Simulation summary

Mg4CdSe5(11-20) (R3m, rhombohedral) by r²SCAN => ionization energy 6.18 eV
In4Se3(010) (Pnnm, orthorhombic) by r2SCAN+rVV10 => ionization energy 5.13 eV
BaY2ZnO5(011) (Pnma, orthorhombic) by r²SCAN => ionization energy 4.58 eV
CoSbS(100) (P213, cubic), ISPIN = 1 by r²SCAN => ionization energy 4.96 eV